First-principles data

α-cristobalite SiO2(101) with 4.9 single silanols per nm², band of the antisymmetric C-H stretch of CH2 bonded to C and O (one mode per cell) at the reacting site after the step O-H* + SiMe3(OEt) → O-SiMe2(OEt)* + CH4, 1.6 nm² cell by rev-vdW-DF2 (remark: such values missed their lab check in r2SCAN+rVV10; the product may have lower forms) => harmonic frequency 2956 cm^-1